Simulation summary

c-Si, (Au_Si + Cr_i) complex, most stable configuration of each charge state by DFT-r2SCAN → defect relaxation volume for q = 0 8.6 Å3, slope of the defect formation energy versus biaxial strain in the (001) plane (tensile positive) for charge state 0 -66 meV/%, strain derivative of the defect formation energy for uniaxial stress along [110] (tensile strain positive), charge state 0, minimum over defect orientations -65 meV/%, maximum ∂E_form/∂ε over orientations, uniaxial tension along [110] with lateral relaxation, charge state 0 3 meV/%